{"formula": "initially bare Al(110), then modified (added F: 13.3 per nm²)", "case": "recoil ejection of F from the surface, kick along the outward normal to the F atom, which has 1 F-Al bond to the surface and is outermost, 0.90 nm² cell at 0 K, one trajectory after a recoil of 9.392 eV", "xc": "r²SCAN molecular dynamics", "mag. moment on the F (atomic spheres, 59.7 fs) [Bohr magnetons]": 0.43}